DFT results

formula; space group; theory; mixing enthalpy with respect to F-43m GaSb and F-43m AlSb [meV/atom]
Al₃GaSb₄; P-43m; r2SCAN+rVV10; 3.276